LiPaO<sub>3</sub> (space group R-3m) by HSE => calculated least direct gap 5.05 eV
AgCuZnI<sub>4</sub> (space group I-4) by HSE => calculated band gap 3.0 eV
H–Si–O–Si–F dimers by GGA-PBE => strain and crowding energy 0.02 eV per dimer, ionisation energy 5.61 eV
Sr3NiCu2 (space group C2/m) by r²SCAN => density 4.08 g/cm³, energy above competing phases 11 meV/atom, cohesive energy 3.02 eV/atom, states at Fermi level 0.65 per eV per atom
NdNiRuAs<sub>2</sub> (space group P4/nmm) by r²SCAN => density 8.80 g/cm³, energy above competing phases -15 meV/atom, states at Fermi level 0.56 per eV per atom
LaLuSe<sub>3</sub> (space group Cmcm) by HSE => calculated band gap 1.2 eV
Na<sub>2</sub>LiAu<sub>3</sub> (space group P6<sub>3</sub>/mmc) by r²SCAN => energy of formation -0.4 eV/atom
CsLiWO<sub>4</sub> (space group Cc) by G0W0 from r2SCAN => least direct gap by G0W0 from r2SCAN 7.38 eV, excess of the least direct gap over the band gap by G0W0 from r2SCAN 0.00 eV